Within r2SCAN, a neutral S vacancy (4-fold site) in a sheet of NiGa2S4 (simulation box of 28 atoms) (remark: doubtful: the moment doesn't fit the electron count, so bands are partly filled on this k-mesh) is found to have a net spin moment of the cell of 7.778 μB and a largest spin moment on one atom of 1.389 μB.

Within LDA, a substitutional Bi impurity at the Si site in Sn3Si3N8 [No. 174] (on 1 of 6 sublattice sites) (remark: doubtful: the k-mesh, or the interpolation on it, may be too coarse) is found to have a net spin moment of the cell of 0.333 μB and a largest spin moment on one atom of 0.086 μB.